DFT results

Within r2SCAN, tetragonal Mo2BiAgO8 [I-4, #82] is found to have a rms displacement at 298 K (O, c) of 0.112 Å and a rms displacement at 298 K (O, perpendicular to c) of 0.111 Å.
Within r²SCAN+rVV10, CdZn2Te3 [Cc] is found to have a rms displacement at 298 K (Te, a) of 0.113 Å, a rms displacement at 298 K (Te, b) of 0.112 Å and a rms displacement at 298 K (Te, c) of 0.113 Å.
Within r²SCAN+rVV10, Sr2SiSe4 [Ama2] is found to have a rms displacement at 298 K (Sr, a) of 0.150 Å, a rms displacement at 298 K (Sr, b) of 0.129 Å, a rms displacement at 298 K (Sr, c) of 0.137 Å, a rms displacement at 298 K (Si, a) of 0.099 Å, a rms displacement at 298 K (Si, b) of 0.105 Å and a rms displacement at 298 K (Si, c) of 0.098 Å.
triclinic VTi2AlO6 [P1, #1] was studied in r²SCAN+U, where its rms displacement at 298 K (Al, a) equals 0.061 Å, its rms displacement at 298 K (Al, b) equals 0.062 Å, its rms displacement at 298 K (Al, c) equals 0.062 Å, its rms displacement at 298 K (Ti, a) equals 0.060 Å, its rms displacement at 298 K (Ti, b) equals 0.061 Å and its rms displacement at 298 K (Ti, c) equals 0.061 Å.
monoclinic ordered CuAlTe1.5S0.5 [C2, #5] was studied in r²SCAN+rVV10, where its rms displacement at 298 K (Te, a) equals 0.098 Å, its rms displacement at 298 K (Te, b) equals 0.097 Å, its rms displacement at 298 K (Te, c) equals 0.095 Å, its rms displacement at 298 K (S, a) equals 0.093 Å, its rms displacement at 298 K (S, b) equals 0.097 Å and its rms displacement at 298 K (S, c) equals 0.099 Å.
Within r²SCAN+rVV10, monoclinic SnHgAg2Te3S [Cm, #8] is found to have a rms displacement at 298 K (Sn, a) of 0.126 Å, a rms displacement at 298 K (Sn, b) of 0.127 Å, a rms displacement at 298 K (Sn, c) of 0.125 Å, a rms displacement at 298 K (Te, a) of 0.160 Å, a rms displacement at 298 K (Te, b) of 0.150 Å and a rms displacement at 298 K (Te, c) of 0.146 Å.
monoclinic BiI2Br [C2/m, #12] was studied in r²SCAN+rVV10, where its rms displacement at 298 K (Bi, a) equals 0.147 Å, its rms displacement at 298 K (Bi, b) equals 0.142 Å, its rms displacement at 298 K (Bi, c) equals 0.155 Å, its rms displacement at 298 K (I, a) equals 0.167 Å, its rms displacement at 298 K (I, b) equals 0.183 Å and its rms displacement at 298 K (I, c) equals 0.152 Å.
triclinic RhCoBaO6 [P1, #1] was studied in r²SCAN+U, where its rms displacement at 298 K (Ba, a) equals 0.110 Å, its rms displacement at 298 K (Ba, b) equals 0.107 Å, its rms displacement at 298 K (Ba, c) equals 0.076 Å, its rms displacement at 298 K (Co, a) equals 0.069 Å, its rms displacement at 298 K (Co, b) equals 0.068 Å and its rms displacement at 298 K (Co, c) equals 0.085 Å.
Within r²SCAN+rVV10, MgAl2Te3Se [P1] is found to have a rms displacement at 298 K (Mg, a) of 0.127 Å, a rms displacement at 298 K (Mg, b) of 0.123 Å, a rms displacement at 298 K (Mg, c) of 0.136 Å, a rms displacement at 298 K (Al, a) of 0.116 Å, a rms displacement at 298 K (Al, b) of 0.117 Å and a rms displacement at 298 K (Al, c) of 0.111 Å.
Within r²SCAN+U, orthorhombic V4MgO10 [Amm2, #38] is found to have a rms displacement at 298 K (Mg, a) of 0.121 Å, a rms displacement at 298 K (Mg, b) of 0.083 Å, a rms displacement at 298 K (Mg, c) of 0.092 Å, a rms displacement at 298 K (V, a) of 0.070 Å, a rms displacement at 298 K (V, b) of 0.084 Å and a rms displacement at 298 K (V, c) of 0.103 Å.
Within r2SCAN, triclinic PtSi3As2 [P1, #1] is found to have a rms displacement at 298 K (Pt, a) of 0.059 Å, a rms displacement at 298 K (Pt, b) of 0.059 Å, a rms displacement at 298 K (Pt, c) of 0.059 Å, a rms displacement at 298 K (Si, a) of 0.071 Å, a rms displacement at 298 K (Si, b) of 0.069 Å and a rms displacement at 298 K (Si, c) of 0.071 Å.
orthorhombic CrK3O4 [Fmm2, #42] was studied in r²SCAN+U, where its rms displacement at 298 K (K, a) equals 0.135 Å, its rms displacement at 298 K (K, b) equals 0.141 Å, its rms displacement at 298 K (K, c) equals 0.150 Å, its rms displacement at 298 K (Cr, a) equals 0.099 Å, its rms displacement at 298 K (Cr, b) equals 0.093 Å and its rms displacement at 298 K (Cr, c) equals 0.105 Å.
Within r²SCAN+rVV10, rhombohedral MnSeS [R3m, #160] is found to have a rms displacement at 298 K (Mn, c) of 0.103 Å, a rms displacement at 298 K (Mn, perpendicular to c) of 0.083 Å, a rms displacement at 298 K (Se, c) of 0.101 Å, a rms displacement at 298 K (Se, perpendicular to c) of 0.089 Å, a rms displacement at 298 K (S, c) of 0.103 Å and a rms displacement at 298 K (S, perpendicular to c) of 0.089 Å.
BaCoOsO6 [P312] was studied in r²SCAN+U, where its rms displacement at 298 K (Ba, c) equals 0.082 Å, its rms displacement at 298 K (Ba, perpendicular to c) equals 0.108 Å, its rms displacement at 298 K (Co, c) equals 0.086 Å, its rms displacement at 298 K (Co, perpendicular to c) equals 0.068 Å, its rms displacement at 298 K (Os, c) equals 0.083 Å and its rms displacement at 298 K (Os, perpendicular to c) equals 0.066 Å.
Within r²SCAN+rVV10, rhombohedral In4CdP4S [R3m, #160] is found to have a rms displacement at 298 K (Cd, c) of 0.115 Å, a rms displacement at 298 K (Cd, perpendicular to c) of 0.133 Å, a rms displacement at 298 K (In, c) of 0.109 Å, a rms displacement at 298 K (In, perpendicular to c) of 0.106 Å, a rms displacement at 298 K (P, c) of 0.103 Å and a rms displacement at 298 K (P, perpendicular to c) of 0.101 Å.
Within r2SCAN, rhombohedral PdBi2CaO6 [R3, #146] is found to have a rms displacement at 298 K (Ca, c) of 0.083 Å, a rms displacement at 298 K (Ca, perpendicular to c) of 0.084 Å, a rms displacement at 298 K (Bi, c) of 0.084 Å, a rms displacement at 298 K (Bi, perpendicular to c) of 0.091 Å, a rms displacement at 298 K (Pd, c) of 0.070 Å and a rms displacement at 298 K (Pd, perpendicular to c) of 0.067 Å.
Within r2SCAN, monoclinic ordered AgBSe0.5S1.5 [C2, #5] is found to have a rms displacement at 298 K (Ag, a) of 0.156 Å, a rms displacement at 298 K (Ag, b) of 0.149 Å, a rms displacement at 298 K (Ag, c) of 0.127 Å, a rms displacement at 298 K (B, a) of 0.088 Å, a rms displacement at 298 K (B, b) of 0.088 Å and a rms displacement at 298 K (B, c) of 0.090 Å.
Within r2SCAN, monoclinic Ho(CH3ON)2(HCO2)3 [C2, #5] is found to have a rms displacement at 298 K (N, a) of 0.210 Å, a rms displacement at 298 K (N, b) of 0.137 Å, a rms displacement at 298 K (N, c) of 0.175 Å, a rms displacement at 298 K (H, a) of 0.281 Å, a rms displacement at 298 K (H, b) of 0.240 Å and a rms displacement at 298 K (H, c) of 0.249 Å.
monoclinic VCr2S4 [Cm, #8] was studied in r2SCAN, where its rms displacement at 298 K (S, a) equals 0.077 Å, its rms displacement at 298 K (S, b) equals 0.073 Å and its rms displacement at 298 K (S, c) equals 0.073 Å.
Within r²SCAN+rVV10, rhombohedral SnCdAsP [R3m, #160] is found to have a rms displacement at 298 K (Cd, c) of 0.138 Å, a rms displacement at 298 K (Cd, perpendicular to c) of 0.141 Å, a rms displacement at 298 K (Sn, c) of 0.119 Å, a rms displacement at 298 K (Sn, perpendicular to c) of 0.108 Å, a rms displacement at 298 K (As, c) of 0.108 Å and a rms displacement at 298 K (As, perpendicular to c) of 0.110 Å.
monoclinic InP3O9 [Cc, #9] was studied in r2SCAN, where its rms displacement at 298 K (O, a) equals 0.108 Å, its rms displacement at 298 K (O, b) equals 0.114 Å and its rms displacement at 298 K (O, c) equals 0.111 Å.
GaAlSe3 [Cc] was studied in r²SCAN+rVV10, where its rms displacement at 298 K (Ga, a) equals 0.105 Å, its rms displacement at 298 K (Ga, b) equals 0.106 Å, its rms displacement at 298 K (Ga, c) equals 0.102 Å, its rms displacement at 298 K (Al, a) equals 0.103 Å, its rms displacement at 298 K (Al, b) equals 0.103 Å and its rms displacement at 298 K (Al, c) equals 0.098 Å.
triclinic VTi2ScO6 [P1, #1] was studied in r²SCAN+U, where its rms displacement at 298 K (V, a) equals 0.064 Å, its rms displacement at 298 K (V, b) equals 0.063 Å, its rms displacement at 298 K (V, c) equals 0.063 Å, its rms displacement at 298 K (O, a) equals 0.072 Å, its rms displacement at 298 K (O, b) equals 0.071 Å and its rms displacement at 298 K (O, c) equals 0.074 Å.
AgAlGeSe4 [I-4] was studied in r²SCAN+rVV10, where its rms displacement at 298 K (Ag, c) equals 0.153 Å, its rms displacement at 298 K (Ag, perpendicular to c) equals 0.160 Å, its rms displacement at 298 K (Al, c) equals 0.109 Å, its rms displacement at 298 K (Al, perpendicular to c) equals 0.108 Å, its rms displacement at 298 K (Ge, c) equals 0.100 Å and its rms displacement at 298 K (Ge, perpendicular to c) equals 0.111 Å.